{"compound": "body-centered cubic Au", "method": "PBE", "density of states N(E) averaged over approximately EF ± 0.2 eV [states/eV per atom]": 0.293, "mean magnitude of the group velocity on the Fermi surface [10⁵ m/s]": 13.72, "elastic stiffness constant C11 [GPa]": 131.4, "elastic stiffness constant C12 [GPa]": 140.7, "elastic stiffness constant C44 [GPa]": 54.19}
{"compound": "tetragonal ordered Zr0.2Ti0.8N", "space_group": "No. 87", "system": "uniaxially strained by -3% along [100]", "method": "PBEsol", "density of states N(E) averaged over approximately EF ± 0.2 eV [states/eV per atom]": 0.412, "strain energy Es [meV per atom]": 15.02, "uniaxial stress (tension positive) [GPa]": -16.77}
{"compound": "rhombohedral AlAs3In4N2", "space_group": "No. 160", "method": "PBE", "density of states N(E) averaged over approximately EF ± 0.2 eV [states/eV per atom]": 0.169}
{"compound": "orthorhombic Ti2W5", "space_group": "No. 69", "system": "uniaxially strained by +1% along [100]", "method": "PBEsol", "density of states N(E) averaged over approximately EF ± 0.2 eV [states/eV per atom]": 0.849, "strain energy Es [meV per atom]": 1.565, "uniaxial stress (tension positive) [GPa]": 3.139}
{"compound": "trigonal BiGaGe2S5", "space_group": "No. 156", "method": "LDA", "remark": "doubtful: it relaxed to a cell whose proportions differ from the given one's by over 8%", "density of states N(E) averaged over approximately EF ± 0.2 eV [states/eV per atom]": 0.307}
{"compound": "Ru2Ag2AlAs", "space_group": "P4mm", "method": "PBEsol", "density of states N(E) averaged over approximately EF ± 0.2 eV [states/eV per atom]": 0.918}
{"compound": "Rb3Sr", "space_group": "Pm-3m", "method": "SCAN", "density of states N(E) averaged over approximately EF ± 0.2 eV [states/eV per atom]": 1.056, "mean magnitude of the group velocity on the Fermi surface [10⁵ m/s]": 5.058}
{"compound": "tetragonal FeMnNi3Pd3", "space_group": "No. 99", "system": "-1.5% equibiaxial strain in (001)", "method": "LDA", "density of states N(E) averaged over approximately EF ± 0.2 eV [states/eV per atom]": 0.740, "spin polarization near the Fermi level [%]": -30.41, "maximum local spin moment [μ_B]": 3.468}
{"compound": "rocksalt NSc", "space_group": "No. 225", "method": "LDA", "density of states N(E) averaged over approximately EF ± 0.2 eV [states/eV per atom]": 0.032}
{"compound": "V3Fe3Co2", "space_group": "P-4m2", "method": "LDA", "density of states N(E) averaged over approximately EF ± 0.2 eV [states/eV per atom]": 1.126, "spin polarization near the Fermi level [%]": -11.29, "maximum local spin moment [μ_B]": 2.018}
{"compound": "orthorhombic ordered RuGe0.5Si0.5", "space_group": "No. 26", "method": "WC", "density of states N(E) averaged over approximately EF ± 0.2 eV [states/eV per atom]": 0.710}
{"compound": "hexagonal CuGeIn2O6", "space_group": "No. 187", "system": "+1.2% equibiaxial strain in (0001)", "method": "r2SCAN", "density of states N(E) averaged over approximately EF ± 0.2 eV [states/eV per atom]": 0.075, "spin polarization near the Fermi level [%]": -51.35, "maximum local spin moment [μ_B]": 0.714, "strain energy Es [meV per atom]": 2.079, "avg. in-plane stress (+ = tension) [GPa]": 2.495}
{"compound": "orthorhombic Eu2MgO3", "space_group": "No. 71", "system": "-1.6% equibiaxial strain in (010)", "method": "PBEsol", "density of states N(E) averaged over approximately EF ± 0.2 eV [states/eV per atom]": 0.553, "spin polarization near the Fermi level [%]": 89.82, "maximum local spin moment [μ_B]": 6.589, "strain energy Es [meV per atom]": 6.565, "avg. in-plane stress (+ = tension) [GPa]": -4.776}
{"compound": "orthorhombic CNVW", "space_group": "No. 25", "system": "at 4 gigapascals", "method": "PBE", "density of states N(E) averaged over approximately EF ± 0.2 eV [states/eV per atom]": 0.132}
{"compound": "hexagonal GeHgS2", "space_group": "No. 187", "method": "vdW-DF", "remark": "doubtful: the cell's symmetry or starting geometry may have kept it from a lower structure", "density of states N(E) averaged over approximately EF ± 0.2 eV [states/eV per atom]": 0.443}
{"compound": "WReS2Se2", "space_group": "P-6m2", "method": "LDA", "density of states N(E) averaged over approximately EF ± 0.2 eV [states/eV per atom]": 0.378}